At the DFT-PBEsol level, the neutral point defect V(Si) (site 6 of 7) in SnSi7C2 (Cm, no. 8) (calculated in a cell of 30 atoms) shows a DOS within ~0.4 eV of EF of 0.107 states/eV per atom.

According to DFT-r2SCAN, the point defect Hf(Ti) (site 1 of 5) in TiAl (P3m1, no. 156) (on 1 of 20 sublattice sites) has a DOS within ~0.4 eV of EF of 0.809 states/eV per atom.

At the DFT-r2SCAN level, a (110)-oriented surface of Cs2SiH6 (Fm-3m, no. 225) (11.8 Å thick film) shows a surface energy σ of 0.2 J/m².

According to DFT-HSE06, a (001)-oriented surface of Hf2CoN2 (I4/mmm, no. 139) (5.8 Å thick film) has a theoretical bandgap energy of 0.0 eV.